r2SCAN run on Ba-Sr-Rh-Au compound Ba2Sr6RhAu in Fm-3m finished: magnetisation = 0.018 T, spin polarisation at Fermi level = -30 %
r2SCAN+rVV10 run on U(BH4)4 in Cmcm finished: magnetisation = 0.13 T
r2SCAN run on LiCrAsO in Pmma finished: magnetisation = 0.42 T, spin polarisation at Fermi level = 64 %
r2SCAN run on strontium platinum oxide (Sr2Pt2O7) in Fd-3m finished: magnetisation = 0.16 T, spin polarisation at Fermi level = -77 %